First-principles data

low-density amorphous InGaZnO4 (4.75 g/cm³), O atom (neighbours Ga at 1.80 Å (which has 4 O), In at 2.11 Å (5 O), In at 2.13 Å (5 O)), defect-free quenched configuration #1, spectral broadening 1 eV, measured ZnO peak used as the energy calibration standard
functional: r²SCAN with half a core hole
remark: such values missed their lab check; a learned potential made the glass
onset of the O K-edge absorption (where the cross-section reaches 0.25 Mb): 531.79 eV
centroid of the O K-edge absorption (over 528 to 548 eV): 538.72 eV
peak energy of the O K-edge absorption (1st of 2 peaks): 533.7 eV
peak energy of the O K-edge absorption (2nd of 2 peaks): 537.8 eV

α-quartz SiO2 (#154), O_i-O_i, charge +1, spin 1/2, about C2 symmetry, nucleus: Si with 4 O at 1.60 to 1.64 Å, 2.75 Å from the atom with the most spin, mean of 2 alike
functional: DD-PBE0 on HSE06 geometries
remark: the isotropic part lacks core polarization
isotropic ²⁹Si hyperfine coupling a: -0.49 MHz
axial ²⁹Si hyperfine coupling b (A∥ = a + 2b): -0.53 MHz

reaction Ru(EtCp)2* → Ru(cyclo[C(CHCH3)CHCHCHCH])(EtCp)* + H* on Ru(10-11)
functional: RPBE//rev-vdW-DF2
remark: this method puts whole depositions too far uphill
reaction energy (each species adsorbed separately): -1.60 eV

bare HfO2(-111) slab of the monoclinic polymorph, reaction HfCp(NMe2)3 → Hf(C5H5)(NMe2)2* + NMe2* (dissociative adsorption), surface cell area 1.31 nm²
functional: r²SCAN+rVV10
remark: this method missed its lab check on barriers; a higher saddle may lie on the way; a more strongly bound state lies off this path; the saddle covers only a later part of the step; the saddle may be that of another motion
activation barrier (from the adsorbed state): 0.83 eV
overall barrier (largest rise from any state to a later one): 0.83 eV